[PBEsol+U] CuV3O8 (space group Cm) (remark: signs depend on the cell's orientation): piezoelectric polarisation per unit strain, e31 = -1.01 C m⁻², piezoelectric polarisation per unit strain, e32 = -0.25 C m⁻², piezoelectric polarisation per unit strain, e33 = -0.06 C m⁻², piezoelectric polarisation per unit strain, e35 = -0.08 C m⁻²
[r²SCAN] hexagonal O12Se2TlV3 (space group P63) (remark: signs depend on the cell's orientation): piezoelectric polarisation per unit strain, e14 = 0.08 C m⁻², piezoelectric polarisation per unit strain, e15 = -0.05 C m⁻², piezoelectric polarisation per unit strain, e31 = -0.16 C m⁻², piezoelectric polarisation per unit strain, e33 = -0.24 C m⁻²
[r²SCAN] Ca2ZnAsP (space group Cmc21) (remark: signs depend on the cell's orientation): piezoelectric polarisation per unit strain, e15 = -0.02 C m⁻², piezoelectric polarisation per unit strain, e24 = -0.41 C m⁻², piezoelectric polarisation per unit strain, e31 = 0.05 C m⁻², piezoelectric polarisation per unit strain, e32 = -0.59 C m⁻², piezoelectric polarisation per unit strain, e33 = 0.70 C m⁻²
[r²SCAN] monoclinic indium metaphosphate (space group Cc) (remark: signs depend on the cell's orientation): piezoelectric polarisation per unit strain, e11 = 0.09 C m⁻², piezoelectric polarisation per unit strain, e12 = 0.13 C m⁻², piezoelectric polarisation per unit strain, e13 = 0.12 C m⁻², piezoelectric polarisation per unit strain, e15 = 0.04 C m⁻², piezoelectric polarisation per unit strain, e24 = -0.17 C m⁻², piezoelectric polarisation per unit strain, e26 = -0.05 C m⁻²
[r2SCAN+rVV10 and r2SCAN] triclinic Ga2Se2Te2Zn (space group P1) (remark: signs depend on the cell's orientation): piezoelectric polarisation per unit strain, e21 = -0.01 C m⁻², piezoelectric polarisation per unit strain, e22 = 0.02 C m⁻², piezoelectric polarisation per unit strain, e23 = 0.01 C m⁻², piezoelectric polarisation per unit strain, e24 = -0.04 C m⁻², piezoelectric polarisation per unit strain, e25 = -0.05 C m⁻², piezoelectric polarisation per unit strain, e26 = 0.02 C m⁻²
[r²SCAN] orthorhombic F22Sr5Zr3 (space group P21212) (remark: signs depend on the cell's orientation): piezoelectric polarisation per unit strain, e14 = 0.00 C m⁻², piezoelectric polarisation per unit strain, e25 = -0.10 C m⁻², piezoelectric polarisation per unit strain, e36 = 0.06 C m⁻²
[r2SCAN+U and HSE06] triclinic O6Sc2VZn (space group P1) (remark: signs depend on the cell's orientation): piezoelectric polarisation per unit strain, e21 = -0.24 C m⁻², piezoelectric polarisation per unit strain, e22 = 0.71 C m⁻², piezoelectric polarisation per unit strain, e23 = 0.26 C m⁻², piezoelectric polarisation per unit strain, e24 = -0.54 C m⁻², piezoelectric polarisation per unit strain, e25 = -0.01 C m⁻², piezoelectric polarisation per unit strain, e26 = -0.15 C m⁻²
[r²SCAN] Lu3TaO7 (space group C2221) (remark: signs depend on the cell's orientation): piezoelectric polarisation per unit strain, e14 = -0.09 C m⁻², piezoelectric polarisation per unit strain, e25 = 0.01 C m⁻², piezoelectric polarisation per unit strain, e36 = -0.37 C m⁻²
[r²SCAN] hexagonal barium zirconium trisilicate (space group P-6c2) (remark: signs depend on the cell's orientation): piezoelectric polarisation per unit strain, e22 = 0.17 C m⁻²
[r²SCAN] cubic BiNa3O3 (space group I-43m) (remark: signs depend on the cell's orientation): piezoelectric polarisation per unit strain, e14 = -0.02 C m⁻²
[r²SCAN] monoclinic lithium indium pyrophosphate (space group P21) (remark: signs depend on the cell's orientation): piezoelectric polarisation per unit strain, e14 = 0.15 C m⁻², piezoelectric polarisation per unit strain, e16 = 0.08 C m⁻², piezoelectric polarisation per unit strain, e21 = 0.11 C m⁻², piezoelectric polarisation per unit strain, e22 = -0.04 C m⁻², piezoelectric polarisation per unit strain, e23 = 0.09 C m⁻², piezoelectric polarisation per unit strain, e25 = -0.02 C m⁻²
[r²SCAN] rhombohedral BiMg2O6Rh (space group R3) (remark: signs depend on the cell's orientation): piezoelectric polarisation per unit strain, e11 = 0.18 C m⁻², piezoelectric polarisation per unit strain, e14 = 0.12 C m⁻², piezoelectric polarisation per unit strain, e15 = 0.10 C m⁻², piezoelectric polarisation per unit strain, e22 = -0.01 C m⁻², piezoelectric polarisation per unit strain, e31 = 0.44 C m⁻², piezoelectric polarisation per unit strain, e33 = 0.39 C m⁻²
[r²SCAN] Bi4Ti3O12 (space group Cc) (remark: signs depend on the cell's orientation): piezoelectric polarisation per unit strain, e31 = 2.08 C m⁻², piezoelectric polarisation per unit strain, e32 = 4.07 C m⁻², piezoelectric polarisation per unit strain, e33 = 5.44 C m⁻², piezoelectric polarisation per unit strain, e35 = -0.35 C m⁻²
[r2SCAN+rVV10 and r2SCAN] rhombohedral BiSSbTe2 (space group R3m) (remark: signs depend on the cell's orientation): piezoelectric polarisation per unit strain, e15 = 0.08 C m⁻², piezoelectric polarisation per unit strain, e22 = -0.23 C m⁻², piezoelectric polarisation per unit strain, e31 = 0.00 C m⁻², piezoelectric polarisation per unit strain, e33 = 0.18 C m⁻²
[r²SCAN] orthorhombic AgO13P4Ta (space group P212121) (remark: signs depend on the cell's orientation): piezoelectric polarisation per unit strain, e14 = -0.10 C m⁻², piezoelectric polarisation per unit strain, e25 = -0.04 C m⁻², piezoelectric polarisation per unit strain, e36 = -0.13 C m⁻²
[r2SCAN+U and HSE06] MgCoCr4O8 (space group I-4m2) (remark: signs depend on the cell's orientation): piezoelectric polarisation per unit strain, e15 = 0.12 C m⁻², piezoelectric polarisation per unit strain, e31 = 0.15 C m⁻²
[r2SCAN+rVV10 and r2SCAN] triclinic GaInSTe3Zn (space group P1) (remark: signs depend on the cell's orientation): piezoelectric polarisation per unit strain, e21 = 0.00 C m⁻², piezoelectric polarisation per unit strain, e22 = 0.05 C m⁻², piezoelectric polarisation per unit strain, e23 = 0.02 C m⁻², piezoelectric polarisation per unit strain, e24 = 0.09 C m⁻², piezoelectric polarisation per unit strain, e25 = 0.12 C m⁻², piezoelectric polarisation per unit strain, e26 = 0.00 C m⁻²
[r²SCAN] orthorhombic AgBiCa2S4 (space group Fmm2) (remark: signs depend on the cell's orientation): piezoelectric polarisation per unit strain, e15 = 1.97 C m⁻², piezoelectric polarisation per unit strain, e24 = 0.52 C m⁻², piezoelectric polarisation per unit strain, e31 = 1.32 C m⁻², piezoelectric polarisation per unit strain, e32 = 0.30 C m⁻², piezoelectric polarisation per unit strain, e33 = 1.67 C m⁻²
[r²SCAN] LaGeSbO6 (space group P312) (remark: signs depend on the cell's orientation): piezoelectric polarisation per unit strain, e14 = 0.09 C m⁻², piezoelectric polarisation per unit strain, e22 = -0.24 C m⁻²
[r²SCAN] tetragonal ordered Cd0.5Zn0.5SiAs2 (space group I-4) (remark: signs depend on the cell's orientation): piezoelectric polarisation per unit strain, e14 = 0.03 C m⁻², piezoelectric polarisation per unit strain, e15 = 0.01 C m⁻², piezoelectric polarisation per unit strain, e31 = 0.00 C m⁻², piezoelectric polarisation per unit strain, e36 = -0.15 C m⁻²
[r2SCAN+U and HSE06] MgMn2SnO6 (space group R3) (remark: signs depend on the cell's orientation): piezoelectric polarisation per unit strain, e11 = 0.47 C m⁻², piezoelectric polarisation per unit strain, e14 = -0.22 C m⁻², piezoelectric polarisation per unit strain, e15 = 0.21 C m⁻², piezoelectric polarisation per unit strain, e22 = -0.01 C m⁻², piezoelectric polarisation per unit strain, e31 = 0.16 C m⁻², piezoelectric polarisation per unit strain, e33 = 0.42 C m⁻²
[r2SCAN and PBEsol+U] monoclinic AgCrS4Ti (space group Cm) (remark: signs depend on the cell's orientation): piezoelectric polarisation per unit strain, e31 = 0.38 C m⁻², piezoelectric polarisation per unit strain, e32 = 0.34 C m⁻², piezoelectric polarisation per unit strain, e33 = -0.17 C m⁻², piezoelectric polarisation per unit strain, e35 = -0.01 C m⁻²
[r2SCAN+rVV10 and r2SCAN] SrCaMgSbAs (space group Cmc21) (remark: signs depend on the cell's orientation): piezoelectric polarisation per unit strain, e15 = 0.13 C m⁻², piezoelectric polarisation per unit strain, e24 = 0.22 C m⁻², piezoelectric polarisation per unit strain, e31 = -0.11 C m⁻², piezoelectric polarisation per unit strain, e32 = 0.25 C m⁻², piezoelectric polarisation per unit strain, e33 = -0.06 C m⁻²
[r2SCAN+U+rVV10 and HSE06] orthorhombic MnMoO6Te (space group P21212) (remark: signs depend on the cell's orientation): piezoelectric polarisation per unit strain, e14 = -0.14 C m⁻², piezoelectric polarisation per unit strain, e25 = -0.36 C m⁻², piezoelectric polarisation per unit strain, e36 = -0.10 C m⁻²
[r2SCAN+rVV10 and r2SCAN] orthorhombic P2S6Ti (space group Fdd2) (remark: signs depend on the cell's orientation): piezoelectric polarisation per unit strain, e15 = -0.03 C m⁻², piezoelectric polarisation per unit strain, e24 = 0.07 C m⁻², piezoelectric polarisation per unit strain, e31 = 0.08 C m⁻², piezoelectric polarisation per unit strain, e32 = 0.11 C m⁻², piezoelectric polarisation per unit strain, e33 = 0.23 C m⁻²
[r2SCAN+rVV10 and r2SCAN] triclinic Ag2S3SeSnSr (space group P1) (remark: signs depend on the cell's orientation): piezoelectric polarisation per unit strain, e31 = 0.01 C m⁻², piezoelectric polarisation per unit strain, e32 = 0.04 C m⁻², piezoelectric polarisation per unit strain, e33 = -0.27 C m⁻², piezoelectric polarisation per unit strain, e34 = 0.02 C m⁻², piezoelectric polarisation per unit strain, e35 = 0.09 C m⁻², piezoelectric polarisation per unit strain, e36 = 0.14 C m⁻²
[r²SCAN] monoclinic KH4C2PO6 (space group P21) (remark: signs depend on the cell's orientation): piezoelectric polarisation per unit strain, e34 = 0.12 C m⁻², piezoelectric polarisation per unit strain, e36 = -0.04 C m⁻²
[r2SCAN+rVV10 and r2SCAN] orthorhombic Cd2HgSeTe2 (space group Cmc21) (remark: signs depend on the cell's orientation): piezoelectric polarisation per unit strain, e15 = -0.10 C m⁻², piezoelectric polarisation per unit strain, e24 = -0.07 C m⁻², piezoelectric polarisation per unit strain, e31 = -0.24 C m⁻², piezoelectric polarisation per unit strain, e32 = -0.18 C m⁻², piezoelectric polarisation per unit strain, e33 = 0.18 C m⁻²
[r2SCAN+rVV10 and r2SCAN] monoclinic ordered AgTe0.5SeS0.5 (space group Cc) (remark: signs depend on the cell's orientation): piezoelectric polarisation per unit strain, e31 = -0.81 C m⁻², piezoelectric polarisation per unit strain, e32 = -0.74 C m⁻², piezoelectric polarisation per unit strain, e33 = -1.30 C m⁻², piezoelectric polarisation per unit strain, e35 = 0.38 C m⁻²
[r²SCAN] monoclinic Al2GaP3 (space group Cc) (remark: signs depend on the cell's orientation): piezoelectric polarisation per unit strain, e31 = -0.03 C m⁻², piezoelectric polarisation per unit strain, e32 = -0.02 C m⁻², piezoelectric polarisation per unit strain, e33 = 0.05 C m⁻², piezoelectric polarisation per unit strain, e35 = 0.00 C m⁻²
[r²SCAN] monoclinic CdCu2GeS3Te (space group Cm) (remark: signs depend on the cell's orientation): piezoelectric polarisation per unit strain, e11 = 0.01 C m⁻², piezoelectric polarisation per unit strain, e12 = -0.02 C m⁻², piezoelectric polarisation per unit strain, e13 = -0.07 C m⁻², piezoelectric polarisation per unit strain, e15 = 0.20 C m⁻², piezoelectric polarisation per unit strain, e24 = -0.13 C m⁻², piezoelectric polarisation per unit strain, e26 = -0.03 C m⁻²
[r2SCAN+rVV10 and r2SCAN] orthorhombic Ag2Se4SnSr (space group I222) (remark: signs depend on the cell's orientation): piezoelectric polarisation per unit strain, e14 = 0.04 C m⁻², piezoelectric polarisation per unit strain, e25 = -0.01 C m⁻², piezoelectric polarisation per unit strain, e36 = -0.15 C m⁻²